compound  symmetry  functional  result
H|Si4|CH3 at +1.5% strain with 17×10¹² electrons per cm²  -  DFT-r2SCAN  Stark-induced change in the band gap -47 meV; gate electrode voltage 2.10 V; capacitance-equivalent oxide thickness 1.74 nm
ordered GaSe0.5S0.5  P-3m1  DFT-HSE06  calculated smallest direct band-gap energy Eg,dir 2.28 eV
Ta2SbSe2  R3m  r²SCAN+rVV10  atomic volume 21 Å³/atom
GaP with C doping at a level of 10^17 cm⁻³ (growth conditions: 900 °C, anion share 0)  -  VASP (PBEsol with hybrid band edges)  log10 of the free hole concentration p in cm⁻³ 16.98; acceptor level above the valence band maximum 0.0392 eV; log10 of the compensating charge concentration in cm⁻³ 12.58; dopant supersaturation 0.393 eV